Crystal & Space group & System & Method & Volume [Å³/atom] \\
\hline
Mg3MoN3 & Cmcm & (001) biaxial strain, ε = -0.8% & GGA-PBEsol & 11.4 \\
Pb3Ti2O5F4 & I4/mmm & under 4 GPa & GGA-PBEsol & 12.3 \\